First-principles data

## clean tungsten (110) surface, bis(acetylacetonato)dioxomolybdenum adsorbed on a full inhibitor layer of bis(dimethylamino)dimethylsilane (bound by SiMe2(NMe2)2 → SiC4H12N* + C2H6N*; 1.3 per nm²), less one molecule per cell,, 1.48 nm² cell
optB88-vdW//r2SCAN+rVV10 results
remark: not checked against measurements
adsorption energy for molecular (undissociated) adsorption, negative if favorable: -5.30 eV

## bare TiN(100), MoO2Cl2 adsorbed on a full inhibitor layer of butylsilane (bound by SiH3(nBu) → SiC4H11* + ½ H2; 5.6 per nm²), 1.78 nm² cell
r2SCAN+rVV10 results
remark: not checked against measurements; it binds more strongly between the inhibitors
adsorption energy for molecular (undissociated) adsorption, negative if favorable: -0.30 eV

## bare Ru(0001), H2 adsorbed on a full inhibitor layer of 1,3-dimethylimidazol-2-ylidene (bound by IMe → C5H7N2* + ½ H2; 3.8 per nm²), 1.57 nm² cell
optB88-vdW//r2SCAN+rVV10 results
remark: r2SCAN+rVV10 missed its lab check on layers' densities and losses
adsorption energy for molecular (undissociated) adsorption, negative if favorable: -0.08 eV

## hydroxylated monoclinic HfO2(-111), with 2.3 terminal OH and 2.3 bridging OH per nm², tetrakis(dimethylamido)hafnium adsorbed on a full inhibitor layer of (dimethylamino)trimethylsilane (bound by SiMe3(NMe2) + H* → SiC3H9* + C2H7N; 3.1 per nm²), 1.31 nm² cell
rev-vdW-DF2//r2SCAN+rVV10 results
remark: not checked against measurements
adsorption energy for molecular (undissociated) adsorption, negative if favorable: -0.58 eV